Computed values

Ru3Pt in Imm2, (100) surface, 6.8 Å film; GGA-PBEsol; work function 4.91 eV
PbBr₂ (lead dibromide) in P3m1, no. 156, sheet, thickness of 4 layers; DFT-LDA (remark: doubtful); electron affinity 4.66 eV
rutile germanium oxide, N dopant on an O site, on 1 of 16 sublattice sites; r²SCAN; calculated widest gap near the Fermi level 1.699 eV; calculated gap between filled and empty levels 1.699 eV [measured: undoped GeO2 (rutile, P42/mnm): band gap = 4.68 eV]
Sb₂SeTe₂ in C2/m, no. 12, (010) surface, thickness t = 8.4 Å; GGA-PBE; ionization potential 4.50 eV
InGaPAs in Cm, no. 8; GGA-PBEsol; volume 24.0 Å³ per atom
BeZn₃O₄ in I4̄2m, no. 121, neutral Zn vacancy (site 1 of 2), 32-atom supercell; BLYP; net spin moment of the cell 1.997 μB; largest spin moment on one atom 0.362 μB
TiIrO4 in Cmmm, (100) surface, 9.5 Å film; MACE-MPA-0 (machine-learned potential); surface energy 1.06 J/m²
ZrVNi4 in C2/m; PET-OMat-S (machine-learned potential); shear modulus (Hill average) 54.53 GPa; Young's modulus (Hill average) 147.2 GPa
LiCdPtSn in F4̄3m, no. 216, (110) surface, thickness t = 9.2 Å; r²SCAN; mean distance to the nearest neighbour 2.769 Å; distance between the film's outermost nuclei 8.377 Å; shortest distance between two atoms 2.657 Å
Ga2AlAs3 in P3m1, (11-20) surface, 4.0 Å film; HSE; electron affinity 3.42 eV
NaScNCl in R3m, neutral Sc-on-Na antisite, 52-atom cell; AM05; net spin moment of the cell 2 μB; largest spin moment on one atom 0.455 μB
CuAl3 in Pm-3m, (111) surface, 9.0 Å film; GGA-PBEsol; surface energy 0.89 J/m²